When GaGe2Te in R3m (temperature: 300, doping: 20) is calculated with r²SCAN's bands with HSE06's correction to the gap (without spin-orbit coupling), the computed band gap of the band structure used (negative for band overlap) is 0.85 eV.
We ran r²SCAN's bands with HSE06's correction to the gap (without spin-orbit coupling) on SbAsTe3 in P-3m1 (temperature: 300, doping: 18) and found that its computed band gap of the band structure used (negative for band overlap) is 0.50 eV.